Simulation summary

crystal  symmetry  theory  result
trigonal AlSnTaO6  P321, #150  r2SCAN+rVV10  cell volume per atom 10.6 Å3/atom
monoclinic Co3Ag3Sb4  P21/m, #11  r2SCAN+rVV10  mass density 9.09 g/cc; energy above the convex hull of competing phases 97 meV atom⁻¹; cohesive energy E_c 3.55 eV atom⁻¹; DOS at the Fermi level 0.44 per eV per atom